Computed values

formula; symmetry; system; expt.; theory; remark; bulk modulus K [GPa]
Ti4GeC2P; P-6m2; -; -; PET-MAD-S 1.6 (machine-learned potential); -; 154
Al3Ni4Ti; #139; -; -; MACE-MPA-0 (machine-learned potential); -; 165
B2PAs; #122; -; -; r2SCAN meta-GGA; -; 156
Ga5PtRu4; #123; -; -; GGA-PBEsol; -; 221
AgLiSr2P2; #25; -; -; PET-MAD-S 1.6 (machine-learned potential); -; 51
In3Ga2P2Bi3; #160; -; -; PET-OMat-S (machine-learned potential); -; 38
PtTi3B4; #47; -; -; PET-OMat-S (machine-learned potential); -; 223
Mo2Ta4C3; #156; on the lattice of Ta4Cr2C3; -; r2SCAN meta-GGA; -; 365
TiCoMnSi2; #119; -; -; r2SCAN meta-GGA; doubtful; 141
Sn2FeMn; #123; -; -; PET-OMat-S (machine-learned potential); not the ground state; 128
ordered ZnS0.25Se0.25Te0.5; #115; -; -; SevenNet-l3i5 (machine-learned potential); -; 53
Nb2Ge; #140; -; -; GGA-PBEsol; -; 193
FeRbF6; #148; on the lattice of KFeF6; -; GGA-PBEsol; -; 25
diamond cubic Si; -; -; bulk modulus 97.9 GPa (diamond anvil XRD); GFN1-xTB (tight binding); -; 84
Zn3Hg3S4Se2; #156; -; -; PET-OMat-S+D3(BJ) (machine-learned potential); -; 59
MoNbSi3C5; #160; -; -; SevenNet-l3i5 (machine-learned potential); -; 200